According to SevenNet-0 (machine-learned potential), AlIn3O6 (R3) (+2% biaxial strain in the (10-10) plane) has a strain energy of 6.943 meV/atom and a ⟨σ_∥⟩ (tension positive) of 4.543 GPa.
According to PBE, Sr4Al2TaNbO12 (I4/mmm) (remark: doubtful) has a c of 15.75 Å.